Compound	Space group	System	Method	DOS within ~0.2 eV of EF [states/eV per atom]	Spin polarisation of the electronic states near the Fermi level [%]	Largest local magnetic moment (spin contribution) [Bohr magnetons]
α-VSr₂O₄	I4/mmm, no. 139	+2% biaxial strain in the (001) plane	optB88-vdW	0.405	84.82	0.722